Simulation summary

Within PBEsol, ordered RbCl<sub>0.6</sub>Br<sub>0.4</sub> (Immm) (biaxially strained by +1% in the (001) plane) (remark: doubtful) is found to have an orientationally averaged effective hole mass (harmonic average) of 1.940 mₑ.
Within PBE, Nb<sub>2</sub>O<sub>5</sub> (Pmmn) is found to have an orientationally averaged effective hole mass (harmonic average) of 2.143 mₑ.
Within PBE, AlSc2Ga3N6 (P3m1) (+2% uniaxial strain along [0001]) is found to have an orientationally averaged effective hole mass (harmonic average) of 0.821 mₑ.
Ti2N2ClBr (Pmm2) was studied in PBEsol+U (remark: doubtful), where its orientationally averaged effective hole mass (harmonic average) equals 0.361 mₑ.
ZnNi3O4 (R-3m) was studied in PBEsol, where its orientationally averaged effective hole mass (harmonic average) equals 1.431 mₑ and its largest atomic spin magnetic moment equals 1.277 μ_B.
Within LDA, Cd2ZnI6 (P-3m1) (remark: doubtful) is found to have an orientationally averaged effective hole mass (harmonic average) of 0.840 mₑ.
Within GLLB-SC, Ba2SrTi3O9 (Cmmm) (remark: doubtful) is found to have an orientationally averaged effective hole mass (harmonic average) of 2.772 mₑ.
Within rSCAN, InAlO3 (R3m) (on the lattice of GaAlO3) is found to have an orientationally averaged effective hole mass (harmonic average) of 4.420 mₑ.
Within GLLB-SC, SnPbO3 (Amm2) is found to have an orientationally averaged effective hole mass (harmonic average) of 1.021 mₑ.
Within optB88-vdW, ordered Hg<sub>0.5</sub>Zn<sub>0.5</sub>SnO<sub>3</sub> (R3) (remark: doubtful) is found to have an orientationally averaged effective hole mass (harmonic average) of 2.692 mₑ.
SiF<sub>4</sub> (I4/mmm) (P = 2 GPa) was studied in PBE+D3(BJ), where its orientationally averaged effective hole mass (harmonic average) equals 2.289 mₑ.
SnSiO4 (C2) was studied in RPBE (remark: doubtful), where its orientationally averaged effective hole mass (harmonic average) equals 7.074 mₑ.
ordered MoSe<sub>0.75</sub>S<sub>1.25</sub> (Cm) (biaxially strained by -3.6% in the (100) plane) was studied in GFN1-xTB (tight binding) (remark: doubtful: it relaxed to a cell whose proportions differ from the given one's by over 8%), where its orientationally averaged effective hole mass (harmonic average) equals 1.450 mₑ, its strain energy per atom equals 28.07 meV/atom and its average in-plane stress (σ<sub>xx</sub> + σ<sub>yy</sub>)/2 (tensile > 0) equals -7.077 GPa.
Within mBJ, LiBiO<sub>3</sub> (R-3c) (remark: doubtful) is found to have an orientationally averaged effective hole mass (harmonic average) of 2.093 mₑ.
Within PBE+D3, beta-Si<sub>3</sub>N<sub>4</sub> is found to have an orientationally averaged effective hole mass (harmonic average) of 0.989 mₑ.
Within PBE+D3(BJ), ordered In<sub>0.25</sub>Ga<sub>0.25</sub>Al<sub>0.5</sub>Sb (P-4m2) is found to have an orientationally averaged effective hole mass (harmonic average) of 0.060 mₑ.
Within LDA, Cu<sub>2</sub>S (Pn-3m) is found to have an orientationally averaged effective hole mass (harmonic average) of 0.427 mₑ, an elastic stiffness coefficient c<sub>11</sub> of 85.09 GPa, an elastic stiffness coefficient c<sub>12</sub> of 84.65 GPa and an elastic stiffness coefficient c<sub>44</sub> of -2.52 GPa. Experimentally, Cu2S (P21/c) has a hole mass of 1.7 m_e (approximate, p-type bulk).
Within r²SCAN, an atomically thin sheet of InSe is found to have an orientationally averaged effective hole mass (harmonic average) of 4.048 mₑ.
Sr3Ti2ZrO9 (P4/mmm) was studied in revPBE+U, where its orientationally averaged effective hole mass (harmonic average) equals 1.512 mₑ.
YSc<sub>2</sub>N<sub>3</sub> (Cmcm) was studied in r²SCAN, where its orientationally averaged effective hole mass (harmonic average) equals 0.379 mₑ, its modulus of rigidity (Hill average) equals 146.4 GPa, its E<sub>Hill</sub> equals 350.2 GPa, its Poisson's ratio (Voigt–Reuss–Hill average) equals 0.196 and its longitudinal sound speed in the polycrystalline material equals 8.915 km s⁻¹.
Mg5ZnS6 (C2/m) (-1% uniaxial strain along [100]) was studied in r²SCAN, where its orientationally averaged effective hole mass (harmonic average) equals 0.699 mₑ, its strain energy per atom equals 0.762 meV/atom and its applied uniaxial stress (σ > 0 for tension) equals -1.410 GPa.
Within GLLB-SC, ordered W<sub>0.75</sub>Mo<sub>0.25</sub>S<sub>1.5</sub>Te<sub>0.5</sub> (Pm) is found to have an orientationally averaged effective hole mass (harmonic average) of 0.925 mₑ.
Within PBEsol, InCrV<sub>2</sub>O<sub>8</sub> (C2/m) (remark: doubtful) is found to have an orientationally averaged effective hole mass (harmonic average) of 3.685 mₑ.
Within PBEsol, rhombohedral BiF4K (R-3m) (remark: doubtful) is found to have an orientationally averaged effective hole mass (harmonic average) of 4.566 mₑ.
rhombohedral BaSnF6 (R-3, no. 148) (+0.75% biaxial strain in the (0001) plane) was studied in PBE (remark: doubtful), where its orientationally averaged effective hole mass (harmonic average) equals 4.635 mₑ.
Within PBEsol, ordered Sn<sub>0.5</sub>Si<sub>0.5</sub>C (P3m1) (-3% axial strain in the [0001] direction) is found to have an orientationally averaged effective hole mass (harmonic average) of 0.489 mₑ, a strain energy per atom of 15.33 meV/atom and an applied uniaxial stress (σ > 0 for tension) of -12.31 GPa.
Within PBE, ordered Mg<sub>0.5</sub>Hg<sub>0.5</sub>S (P-4m2) is found to have an orientationally averaged effective hole mass (harmonic average) of 0.362 mₑ, a modulus of rigidity (Hill average) of 17.38 GPa, an E<sub>Hill</sub> of 46.97 GPa, an elastic stiffness coefficient c<sub>11</sub> of 83.84 GPa and an elastic stiffness coefficient c<sub>12</sub> of 31.42 GPa.
wurtzite CdSe (P63mc) was studied in PBEsol, where its orientationally averaged effective hole mass (harmonic average) equals 0.167 mₑ. In the lab, it shows a hole mass of 0.6 m_e (density-of-states).
Within r2SCAN+D3(BJ), beta-SiBr<sub>4</sub> (-0.75% axial strain in the [001] direction) is found to have an orientationally averaged effective hole mass (harmonic average) of 2.628 mₑ.
Within LDA, 21R-SiC (biaxially strained by +0.5% in the (11-20) plane) is found to have an orientationally averaged effective hole mass (harmonic average) of 0.630 mₑ, a strain energy per atom of 0.873 meV/atom and an average in-plane stress (σ<sub>xx</sub> + σ<sub>yy</sub>)/2 (tensile > 0) of 2.781 GPa. In experiments on unstrained SiC (α, hexagonal, P63mc), the hole mass is 1 m_e.
TaNb<sub>2</sub>AsO<sub>10</sub> (Pm) (P = 12 GPa) was studied in PBEsol, where its orientationally averaged effective hole mass (harmonic average) equals 1.650 mₑ.
BaAl<sub>2</sub>HfO<sub>6</sub> (P4/mmm) (P = 7.5 GPa) was studied in optB86b-vdW (remark: doubtful), where its orientationally averaged effective hole mass (harmonic average) equals 1.839 mₑ.